amorphous InGaZnO₄ with 3.4 HF nm⁻² adsorbed on the clean surface (cell area 1.16 nm²) was studied in r²SCAN+rVV10 (remark: a rebuilt layer, which a real surface needn't reach; one patch of a glass that a learned potential made), where its mean QTAIM (Bader) atomic charge of added H bonded to 1 O equals 0.62 e and its mean H-O bond distance for added H coordinated to 1 O equals 0.973 Å.
A Zn atom (neighbours O at 1.91, 2.01 and 2.05 Å; H at 1.64 Å; nearest metal Ga at 3.00 Å; 1.64 Å from the defect) at an O vacancy with one H 2.1 Å away (charge -1; as H on metal; the missing O was bonded to 1 In, 1 Ga and 1 Zn; the metals nearest to the vacant site are Zn at 1.5 Å, Ga at 1.6 Å, In at 2.4 Å, Ga at 3.1 Å and Zn at 3.3 Å) in non-crystalline In–Ga–Zn oxide with [In]:[Ga]:[Zn] = 1:3:2 was studied in HSE06 on r²SCAN geometries (remark: such values missed their lab check; a learned potential made the glass; the structure isn't a minimum in HSE06; metals trap two of the electrons, and in HSE06 such forms are almost never as stable as charge +1), where its ⁶⁷Zn C_Q equals -24.0 MHz and its asymmetry parameter of the nuclear quadrupole interaction equals 0.66.
Within rev-vdW-DF2, the dissociation of adsorbed H₂O into adsorbed OH and H on F-precovered Rh(111) (11.9 F atoms per nm²) (A = 1.01 nm²) (remark: this method missed its lab check on clean surfaces' barriers) is found to have an ETS − EIS, with the adsorbed reactant as initial state of 2.52 eV, a transition-state energy relative to the separately adsorbed products of 0.56 eV, an apparent activation barrier, referenced to the gas-phase reactant of 1.02 eV and a transition-state destabilisation relative to the clean surface, both energies referenced to the gas (positive = less stable) of 0.60 eV.
Within DD-RSH-CAM, Mo on C's site in Si2CN4 (Aea2) (remark: a charge may not be stable; a further charge may be stable; the carriers may be the host's own) is found to have a minimum stable charge state of -4 e.
gaseous PH2(NEt2) (name: (diethylamino)phosphine) was studied in binary-encounter-Bethe (BEB) theory on G0W0 levels//ωB97X-D3(BJ) (remark: not checked against measurements), where its electron-impact total ionization cross section (TICS) at 70 eV equals 18.8 Å², its electron-impact total ionization cross section (TICS) at 100 eV equals 18.0 Å², its electron-impact total ionization cross section (TICS) at 200 eV equals 14.0 Å², its electron-impact total ionization cross section (TICS) at 500 eV equals 8.09 Å² and its electron-impact total ionization cross section (TICS) at 1000 eV equals 4.87 Å².
An O atom (bonded to 4 Al at 1.87 to 2.10 Å; 5.4 Å into the amorphous Al2O3 from the electrode's outer plane) in a stack of amorphous Al₂O₃ sandwiched between TaN(001) electrodes was studied in r2SCAN (remark: one small model of the interface; the stack has a lower, rebuilt form), where its ground-state atoms-in-molecules (AIM) charge on O equals -1.73 e and its electron gain Δn at the core-hole site (bands within ~1 eV of EF) equals 0.00.
Within rev-vdW-DF2 + harmonic transition-state theory, boron diffusion from below toward the Ru(101̄0) surface (from the preferred subsurface site in the top 2.15 Å to the preferred adsorption site, at 1.4 B atoms per nm²) (remark: not checked against measurements; a host atom moved far off its site) is found to have a log₁₀(k/s⁻¹) at 200 °C of 4.5, a log₁₀(k/s⁻¹) at 300 °C of 6.0 and a log₁₀(k/s⁻¹) at 400 °C of 7.0.
solid Li2(diglyme)(hfac)2(H2O) (molecular crystal, space group P-1, 2 formula units per primitive cell, an ordered model of a disordered crystal) was studied in PBE0-D4//rev-vdW-DF2 (remark: the same calculation in rev-vdW-DF2 missed its lab check on differences between like compounds; melting and decomposition are ignored; this method overstates metal-organics' vapor pressures, on average over tenfold; a very soft mode may overstate the entropy and pressure), where its log₁₀[p_vap(25 °C)/Pa] equals -4.1, its log₁₀[p_vap(150 °C)/Pa] equals 3.3, its log₁₀[p_vap(200 °C)/Pa] equals 5.1, its log₁₀[p_vap(250 °C)/Pa] equals 6.6 and its sublimation temperature at 1 Torr vapor pressure equals 397 K.